Computed values

With r2SCAN+rVV10 on rescaled rev-vdW-DF2 geometries, we obtain for atomic hydrogen incorporated interstitially just below the (100)-oriented Cu surface (weakest-bound H at 15.4 atoms/nm² (9/cell), most stable site at 2.15–4.3 Å depth, others still adsorbed) (remark: the same calculation in rev-vdW-DF2 missed its lab check on pure metals; metastable, as a structure with another adatom moved lies lower) an energy relative to H on the surface of 0.35 eV.